Simulation summary

Y-substituted polar orthorhombic HfO2 with Y on 6.25% of cation sites and 1.56% of the O sites vacant to compensate it, clamped to the polar phase's (001) plane at 0% biaxial strain, in its own lowest orientation, one quasi-random Hf30Y2O63 cell by DFT (LDA) (remark: not checked against measurements) => short lattice constant of the pseudocubic cell 4.993 Å, b_pc (a_pc ≤ b_pc ≤ c_pc) 5.026 Å, largest of the three pseudocubic cell lengths 5.194 Å
cerium-doped ZrO2 in the polar Pca2_1 phase, Ce on 12.5% of cation sites, clamped to the polar phase's (001) plane at -2% biaxial strain, in its own lowest orientation, one quasi-random Zr28Ce4O64 cell by DFT (LDA) (remark: not checked against measurements) => short lattice constant of the pseudocubic cell 4.967 Å, b_pc (a_pc ≤ b_pc ≤ c_pc) 5.138 Å, largest of the three pseudocubic cell lengths 5.273 Å
Tm-doped monoclinic Hf0.5Zr0.5O2 (P21/c) with Tm on 6.25% of cation sites and charge-compensating vacancies on 1.56% of O sites, stress-free, one quasi-random Hf15Zr15Tm2O63 cell by DFT-r2SCAN (remark: not checked against measurements) => short lattice constant of the pseudocubic cell 5.163 Å, b_pc (a_pc ≤ b_pc ≤ c_pc) 5.208 Å, largest of the three pseudocubic cell lengths 5.332 Å
monoclinic Hf0.5Zr0.5O2:Se (P21/c, Se on 6.25% of anion sites), stress-free, one quasi-random Hf16Zr16O60Se4 cell by DFT-HSE06 (remark: not checked against measurements) => short lattice constant of the pseudocubic cell 5.241 Å, b_pc (a_pc ≤ b_pc ≤ c_pc) 5.272 Å, largest of the three pseudocubic cell lengths 5.276 Å
monoclinic (P21/c) ZrO2 with Tb on 12.5% of the cation sites and compensating vacancies on 3.12% of the O sites, stress-free, one quasi-random Zr28Tb4O62 cell by DFT (LDA) (remark: not checked against measurements) => short lattice constant of the pseudocubic cell 5.137 Å, b_pc (a_pc ≤ b_pc ≤ c_pc) 5.195 Å, largest of the three pseudocubic cell lengths 5.276 Å
lanthanum and hydrogen co-doped monoclinic Hf0.5Zr0.5O2 (P21/c) with cation-site and anion-site dopant fractions of 6.25% and 3.12% respectively, stress-free, one quasi-random Hf15Zr15La2O62H2 cell by DFT (LDA) (remark: not checked against measurements) => short lattice constant of the pseudocubic cell 5.096 Å, b_pc (a_pc ≤ b_pc ≤ c_pc) 5.190 Å, largest of the three pseudocubic cell lengths 5.237 Å
HfO2:Y,W (6.25 and 3.12 cat%, respectively) in the monoclinic P21/c phase, stress-free, one quasi-random Hf29Y2WO64 cell by r2SCAN+rVV10 (remark: not checked against measurements) => short lattice constant of the pseudocubic cell 5.103 Å, b_pc (a_pc ≤ b_pc ≤ c_pc) 5.197 Å, largest of the three pseudocubic cell lengths 5.270 Å
Sr-substituted Pbca HfO2 (antipolar orthorhombic), Sr/(all cations) = 6.25%, compensating O vacancy site fraction = 3.12%, clamped to the polar phase's (111) plane at +2% biaxial strain, in its own lowest orientation, one quasi-random Hf30Sr2O62 cell by DFT-r2SCAN (remark: not checked against measurements) => short lattice constant of the pseudocubic cell 5.077 Å, b_pc (a_pc ≤ b_pc ≤ c_pc) 5.154 Å, largest of the three pseudocubic cell lengths 5.300 Å
antipolar Pbca phase of ZrO2, clamped to the polar phase's (101) plane at +2% biaxial strain, in its own lowest orientation by r2SCAN+rVV10 (remark: not checked against measurements) => short lattice constant of the pseudocubic cell 5.063 Å, b_pc (a_pc ≤ b_pc ≤ c_pc) 5.162 Å, largest of the three pseudocubic cell lengths 5.292 Å
gadolinium and fluorine co-doped monoclinic Hf0.5Zr0.5O2 (P21/c) with cation-site and anion-site dopant fractions of 12.5% and 6.25% respectively, stress-free, one quasi-random Hf14Zr14Gd4O60F4 cell by DFT-PBEsol (remark: not checked against measurements) => short lattice constant of the pseudocubic cell 5.183 Å, b_pc (a_pc ≤ b_pc ≤ c_pc) 5.224 Å, largest of the three pseudocubic cell lengths 5.336 Å
tin-doped Hf0.5Zr0.5O2 in the polar Pca2_1 phase, Sn on 6.25% of cation sites, clamped to the polar phase's (001) plane at +2% biaxial strain, in its own lowest orientation, one quasi-random Hf15Zr15Sn2O64 cell by DFT-PBEsol (remark: not checked against measurements) => short lattice constant of the pseudocubic cell 4.978 Å, b_pc (a_pc ≤ b_pc ≤ c_pc) 5.133 Å, largest of the three pseudocubic cell lengths 5.353 Å
Hf0.5Zr0.5O2 in the monoclinic P21/c structure with 3.12% O-site vacancies, uncompensated, clamped to the polar phase's (001) plane at -2% biaxial strain, in its own lowest orientation, one quasi-random Hf16Zr16O62 cell by DFT-r2SCAN (remark: not checked against measurements) => short lattice constant of the pseudocubic cell 4.951 Å, b_pc (a_pc ≤ b_pc ≤ c_pc) 5.156 Å, largest of the three pseudocubic cell lengths 5.361 Å